crystal, system, functional, remark, result
clean C54-TiSi₂(001) slab, "Ti atom (in C6H18N3Ti; bonded to 3 N and H, and to 2 Si of the surface) of reacted TiCp(NMe2)3 (split into C6H18N3Ti (on Si and Ti) and C5H5 (on Ti)), adsorbate coverage of 0.64 per nm²", r²SCAN+rVV10, "the thin slab distorts; the surface is metastable, as it has a lower form; other products may be lower", shortest bond length Ti-N 1.98 Å; longest bond length Ti-N 2.19 Å; bond length Ti-H 2.20 Å; shortest bond length Ti-Si (to the surface) 2.52 Å; longest bond length Ti-Si (to the surface) 2.72 Å; height above the adsorbate-free surface's top heavy atom 2.2 Å
clean (100)-oriented TiN surface, "surface Ti atom (bonded to 5 N, and to In of the adsorbate; 0.1 Å below the adsorbate-free surface's top heavy atom) beside the adsorbed product of the step InMe3 → InMe2* + Me*, adsorbate coverage of 0.86 per nm²", r²SCAN+rVV10, the product may have lower forms, shortest bond length Ti-N 2.05 Å; longest bond length Ti-N 2.21 Å; bond length Ti-In (to the adsorbate) 2.79 Å